With DFT (PBEsol), we obtain for Hg$_2$Zn$_3$S$_4$Se (Imm2, orthorhombic) (applied [100]–[010] shear of +3%) a theoretical band gap of 0.44 eV.